Computed values

crystal	system	functional	remark	−E_ads, relative to the free atom (positive for stable adsorption) [eV]
lone manganese adatom on monolayer WS2	unreacted adsorbed state	GGA-PBEsol	the same calculation in r2SCAN+rVV10 missed its lab check	1.24
a single Re adatom on α-cristobalite SiO2(101) with 4.9 single silanols per nm²	unreacted with the surface	HSE06+D3(BJ)//r2SCAN+rVV10	the same calculation in r2SCAN+rVV10 missed its lab check; rests on an intact structure that is metastable against reacting with the surface	0.44
a single Ir adatom on bare Si(100), with buckled dimers (p(2×2))	including any reaction with the surface	GGA-PBEsol	the same calculation in r2SCAN+rVV10 missed its lab check; another search's cluster is lower in this method; it reacts with the surface, and a lower structure may well be missing	8.05
lone Sn ad-atom directly on RuAl(110), with no layer in between	unreacted adsorbed state	RPBE	the same calculation in r2SCAN+rVV10 missed its lab check	3.81
Bi/Ru(0001) (single adatom, 1 ML H in fcc hollows)	unreacted adsorbed state	GGA-PBEsol	the same calculation in r2SCAN+rVV10 missed its lab check; includes the adatoms' reaction with the surface's H	3.38
a single Zn adatom on Ta(110)	unreacted with the surface	r2SCAN+rVV10	this method missed its lab check	1.97
single manganese atom on the (111) face of rhodium	unreacted adsorbed state	RPBE	the same calculation in r2SCAN+rVV10 missed its lab check	3.06
lone Mg ad-atom directly on GaAs(110), with no layer in between	unreacted adsorbed state	HSE06+D3(BJ)//r2SCAN+rVV10	the same calculation in r2SCAN+rVV10 missed its lab check	1.60
a single Al adatom on β-Si3N4(10-10) with 4.5 NH2 and 4.5 NH per nm²	unreacted with the surface	rev-vdW-DF2	the same calculation in r2SCAN+rVV10 missed its lab check; may include a change of the surface itself	1.20
lone Au ad-atom directly on InP(110), with no layer in between	unreacted adsorbed state	r2SCAN+rVV10	this method missed its lab check	2.62